Computed values

1. In2Ba4O (#141): r²SCAN E_f -1.16 eV/atom
2. PtCs5O2Se (#123): r2SCAN+rVV10 m_h* (ab plane) 2.9 mₑ, c-axis hole mass m_h,c 5.2 mₑ
3. PdAu4Zn3 (I4/mmm): r²SCAN palladium 4d occupation number per atom 9.5, palladium 4d band centre (filled states only, Fermi level at zero) -2.56 eV, gold 5d occupation number per atom 9.8, gold 5d band centre (filled states only, Fermi level at zero) -4.91 eV, zinc 3d occupation number per atom 10, zinc 3d band centre (filled states only, Fermi level at zero) -7.73 eV
4. Au3RhSr2Ge4 (#115): r²SCAN interband part of Im ε(ω) at a photon energy of 0.5 eV 45, interband part of Im ε(ω) at a photon energy of 0.75 eV 41, interband part of Im ε(ω) at a photon energy of 1 eV 34, interband part of Im ε(ω) at a photon energy of 1.25 eV 27, interband part of Im ε(ω) at a photon energy of 1.5 eV 17, interband part of Im ε(ω) at a photon energy of 2 eV 10